Compound; Symmetry; experiment; Method; Remark; Result
Pt2TiSi; Cmcm; -; r2SCAN; -; "optical absorption per unit volume of a small spherical particle in water between 400 and 700 nm 11 μm²/μm³; optical absorption per unit volume of a small spherical particle in water between 700 and 1350 nm 3.3 μm²/μm³"
CsClO3 (cesium chlorate); R3m; -; r2SCAN; -; "Cs 5p electron count per atom (filled states) 6.0; centroid of the occupied Cs 5p PDOS (E_VBM = 0) -5.86 eV; Cl 3p electron count per atom (filled states) 2.4; centroid of the occupied Cl 3p PDOS (E_VBM = 0) -6.64 eV; O 2p electron count per atom (filled states) 4.8; centroid of the occupied O 2p PDOS (E_VBM = 0) -2.58 eV"
BaYCuTeS2; Cmcm; -; r2SCAN+rVV10; -; "effective mass of electrons along the crystallographic a axis 0.35 m_e; electron effective mass along c 0.96 m_e; electron effective mass along b 1.9 m_e"
VMn5Si2; R-3m; -; r2SCAN; -; average interband dielectric loss factor ε″ over the 800–2500 nm band 22
NaMg2InF8; Cmmm; -; r2SCAN shifted to the HSE06 gap; -; "long-wavelength index of refraction 1.40; high-frequency dielectric constant 1.97; refractive index at 589 nm 1.41; Δn (long-wavelength limit) 0.015; birefringence Δn at 589 nm 0.016; Abbe number (ν_d) 97"
PdRu2O6; P321; -; r2SCAN; -; "plasma frequency 1.12 eV; r.m.s. Fermi speed 1.32 ×10⁵ m/s; bulk resistivity × electron mean free path 56.1 ×10⁻¹⁶ Ω m²; minimum plasma frequency 0.75 eV; maximum Drude plasma frequency 1.63 eV; ρ_0λ along the best axis 27.6 ×10⁻¹⁶ Ω m²"
Hf2Pd3Zn2; C2/m; -; r2SCAN; -; formation enthalpy -0.6 eV per atom
LaPt2Al5; Immm; -; r2SCAN; -; "unscreened Drude ħω_p 4.96 eV; lowest principal unscreened plasma frequency 4.40 eV; lowest bulk plasmon energy 14.35 eV; solar absorptance of an opaque sample 41 %; visible light transmission (VLT) through a 10 nm film 20 %; width of the hyperbolic region 0.00 eV"
Ta5RhIr4; P4/mmm; -; r2SCAN; metallic, and in good metals electrons carry most of the heat; "Pugh's ductility index (B/G) 2.63; speed of longitudinal sound waves 4.82 km s⁻¹; speed of sound (transverse waves) 2.42 km s⁻¹; average elastic wave velocity v_m 2.71 km s⁻¹; Debye temperature 322 K; glass limit of κ_lat 0.85 W/(m K)"
In2Cr2F7; Cmmm; -; r2SCAN+U; -; "In 5s electron count per atom (filled states) 1.2; normalized first moment of the occupied In 5s projected density of states about E_F -4.33 eV; In 5p electron count per atom (filled states) 0.7; normalized first moment of the occupied In 5p projected density of states about E_F -5.77 eV; Cr 3d electron count per atom (filled states) 4.3; normalized first moment of the occupied Cr 3d projected density of states about E_F -2.35 eV"
BaTiO3 (barium titanate); P63/mmc; "BaTiO3 (P4mm): electron mass = 6.5 m_e; BaTiO3 (phase not stated): electron mass = 10 m_e (smallest effective mass, slightly oxygen-deficient)"; r2SCAN; -; "electron effective mass in the ab plane 0.83 m_e; electron effective mass along c 0.77 m_e"
Na6O(AsO4)I; F-43m; -; r2SCAN; -; "As 4s electron count per atom (filled states) 0.5; centroid of the occupied As 4s PDOS (E_VBM = 0) -8.81 eV; As 4p electron count per atom (filled states) 1.2; centroid of the occupied As 4p PDOS (E_VBM = 0) -5.28 eV; O 2p electron count per atom (filled states) 5.2; centroid of the occupied O 2p PDOS (E_VBM = 0) -2.41 eV"
Rb4Cd2PbGe; Amm2; -; r2SCAN; -; "formation energy relative to the convex hull 2 meV atom⁻¹; cohesive energy of the solid 1.70 eV per atom; mass density 4.36 g/cc; spin-orbit-corrected formation energy per atom -0.230 eV per atom"
rock salt thorium monophosphide; -; -; r2SCAN; -; N(E_F) 0.60 per eV per atom
LaMg2In2; I4/mmm; -; r2SCAN; -; "C11 86.4 GPa; C12 34.6 GPa; C13 31.4 GPa; C33 95.2 GPa; C44 41.3 GPa; C66 37.2 GPa"
Mg5ZrPd4; P4/mmm; -; r2SCAN; -; interstitial electron count per f.u. 0.02